First-principles data

According to hybrid DFT (HSE06), monoclinic LuAM in P21/c has a magnetic moment per atom of 0.00 μ_B/atom. At the r2SCAN+rVV10 level, orthorhombic Rb2Bi3 in Fmmm shows a magnetic moment per atom of 0.00 μ_B/atom. According to DFT (r2SCAN), tetragonal Ti5Co3 in P4/mmm has a magnetic moment per atom of 0.24 μ_B/atom. At the hybrid DFT (HSE06) level, monoclinic SrMg3SnN4 in Cm shows a magnetic moment per atom of 0.00 μ_B/atom. According to r2SCAN+rVV10, rhombohedral ammonium beryllium borate fluoride in R3 has a magnetic moment per atom of 0.00 μ_B/atom. According to DFT (r2SCAN), monoclinic Nb15C8As in Cm has a magnetic moment per atom of 0.00 μ_B/atom. At the hybrid DFT (HSE06) level, cubic yttrium sesquioxide in Ia-3 shows a magnetic moment per atom of 0.00 μ_B/atom. At the r2SCAN+rVV10 level, rhombohedral BaHgO2 in R-3m shows a magnetic moment per atom of 0.00 μ_B/atom.